Simulation summary

Within DFT-PBEsol, a 2-atom Au cluster on bare distorted cubic TaN(100) (lowest-energy geometry found, no chemical reaction with the support) (remark: the same calculation in r2SCAN+rVV10 missed its lab check; a soft, vacancy-free slab, unlike the real crystal) is found to have an energy gain per atom on clustering of isolated adatoms (positive if clustering is favorable) of 0.16 eV, a reaction energy for cluster(N) → cluster(N−1) + isolated adatom, all adsorbed of 0.31 eV, a formation energy per metal atom (reference: bulk metal) of 0.51 eV and a binding energy per atom relative to free atoms (positive = bound) of 3.22 eV. one Sc atom on free-standing graphene with a single C vacancy was studied in HSE06+rVV10 on r2SCAN+rVV10 geometries (remark: not checked against measurements; leaving the opening costs more), where its Eb for penetration through the sheet, from the landing site equals 4.43 eV. Within r2SCAN with half a core hole, an O atom (of a hydroxyl; neighbours Zn at 2.13 Å (which has 4 O), In at 2.19 Å (6 O), In at 2.20 Å (6 O); H at 1.010 Å; 1.01 Å from the defect) at interstitial H (charge +1; as a hydroxyl; nearest metals Zn at 2.4 Å, Zn at 2.6 Å, In at 2.6 Å, In at 2.8 Å and In at 3.0 Å) in amorphous In-Zn oxide (In:Zn = 1:1) (1 eV broadening, energy scale calibrated to ZnO's measured peak) (remark: not checked against measurements; a learned potential made the glass) is found to have an absolute height of the 1st of 3 peaks in the oxygen K-edge absorption spectrum of 0.68 Mb, a σ_peak (O K-edge, 2nd of 3 peaks) of 0.79 Mb and a maximum cross-section of the 3rd of 3 peaks in the O K-edge absorption spectrum of 1.49 Mb. Within transition-state theory with Eckart tunneling on ωB97M-V//ωB97X-D3(BJ), the gas-phase reaction HfCpCl3 + SiH(NH2)3 → HfHCpCl2 + SiCl(NH2)3 (second reactant: a molecular model of a hydride on nitride; surface modeled: silicon nitride) (remark: not checked against measurements; another of the model's groups binds in the highest saddle, which may lie too low) is found to have a log10 of the per-collision reaction probability at 100 °C in the high-pressure limit of -10.2, a log10 of the per-collision reaction probability at 200 °C in the high-pressure limit of -9.2, a log10 of the per-collision reaction probability at 300 °C in the high-pressure limit of -8.9 and a log10 of the per-collision reaction probability at 400 °C in the high-pressure limit of -8.7. the solution-phase reaction HCl + Te(GeH3)(GeH2OH) → TeH(GeH3) + GeH2Cl(OH) (solvent: water) (undissociated species, c = 1 mol/L, pure H2O as implicit solvent only) was studied in r2SCAN-D4/SMD//B3LYP-D4 (remark: checked against only a few measurements), where its Gibbs free energy of reaction at 25 °C equals -20.3 kJ/mol. Within DFT-r2SCAN, indium at the copper position in cuprite Cu2O is found to have a d_min(In–O), q = +2 of 2.12 Å, a distance of the In atom from the lattice site, charge +2 of 0.01 Å, a d_min(In–O), q = +1 of 2.21 Å, a distance of the In atom from the lattice site, charge +1 of 0.02 Å, a d_min(In–O), q = 0 of 2.28 Å and a distance of the In atom from the lattice site, charge 0 of 0.41 Å. Within DD-PBE0, F_O in amorphous In-Ga-Zn-O (In:Ga:Zn = 2:3:1) (former O site (originally 2 × Ga at 1.88/2.02 Å, 1 × Zn at 2.12 Å, 1 × In at 2.22 Å)) (remark: a learned potential made the glass; not checked against measurements; one site in one model) is found to have an E_CBM - E(1-/1+) of -0.44 eV. Gold at the cobalt position in B20 CoSi was studied in RPBE (remark: not checked against measurements), where its lowest principal value of the force dipole tensor (positive when it dilates the crystal) equals 11.8 eV, its P2, elastic dipole tensor eigenvalue with P1 ≤ P2 ≤ P3 (positive for expansion) equals 11.8 eV and its P1 (elastic dipole principal values ordered P1 ≥ P2 ≥ P3, positive for dilatation of the crystal) equals 15.1 eV.